Simulation summary

With GGA-PBEsol, we obtain for one adsorbed silver atom at a step with a triangular microfacet (B type) on the (0001) surface of hafnium (remark: the same calculation in r2SCAN+rVV10 missed its lab check on metal adatoms) a ΔE_ads at the bottom of the step, from the free atom (negative for exothermic adsorption) of -3.626 eV.
Calculations on a single Nb adatom at a close-packed step of Ag(100) with r²SCAN+rVV10 (remark: this method missed its lab check on metal adatoms; the adatom is metastable, as it's lower once it enters or rearranges the surface) yield a ΔE_ads at the bottom of the step, from the free atom (negative for exothermic adsorption) of -3.426 eV.
Calculations on the isolated Co adatom on Au(111) at an A step (square microfacet) with r²SCAN+rVV10 (remark: this method missed its lab check on metal adatoms) yield a ΔE_ads at the bottom of the step, from the free atom (negative for exothermic adsorption) of -3.957 eV.
Calculations on a single Al adatom at an A step (with a square microfacet) of Mg(0001) with GGA-PBEsol (remark: the same calculation in r2SCAN+rVV10 missed its lab check on metal adatoms; the adatom is metastable, as it's lower once it enters or rearranges the surface) yield a ΔE_ads at the bottom of the step, from the free atom (negative for exothermic adsorption) of -3.373 eV.
Calculations on a single Hf adatom at a close-packed step of Ni(100) with RPBE (remark: the same calculation in r2SCAN+rVV10 missed its lab check on metal adatoms; the adatom is metastable, as it's lower once it enters or rearranges the surface) yield a ΔE_ads at the bottom of the step, from the free atom (negative for exothermic adsorption) of -6.880 eV.
Calculations on a single Al adatom at a B step (with a triangular microfacet) of Ir(111) with r²SCAN+rVV10 (remark: this method missed its lab check on metal adatoms; the program warned about an electronic state) yield a ΔE_ads at the bottom of the step, from the free atom (negative for exothermic adsorption) of -5.774 eV.
With r²SCAN+rVV10, we obtain for one adsorbed cobalt atom at a step with a triangular microfacet (B type) on the (0001) surface of zirconium (remark: this method missed its lab check on metal adatoms; functionals disagree on its spin; the slab's magnetism may be an artefact) a ΔE_ads at the bottom of the step, from the free atom (negative for exothermic adsorption) of -4.833 eV.
With r²SCAN+rVV10, we obtain for a single W adatom at an A step (with a square microfacet) of Zn(0001) (remark: this method missed its lab check on metal adatoms; the adatom is metastable, as it's lower once it enters or rearranges the surface; the adatom is partly embedded, or the surface buckles under it; probably depends on the cell's size) a ΔE_ads at the bottom of the step, from the free atom (negative for exothermic adsorption) of -4.872 eV.